First-principles data

formula & space group & method & largest atomic moment [μB] & magnetisation [T] & size of the spin polarisation at Fermi level [%] & lead of parallel spins over the best other order [meV per magnetic atom] \\
\hline
orthorhombic ScAl & #63 & r2SCAN & 0.23 & 0.13 & 23 & 1 \\